1. monoclinic ZrTaTi₂Si₄ (space group #6): PBEsol volume 15.3 Å³/atom
2. tetragonal InAl₂N₃ (space group #119), +0.5% equibiaxial strain in (001): PBEsol energy relative to the unstrained cell 0.334 meV/atom, mean in-plane stress, positive in tension 1.018 GPa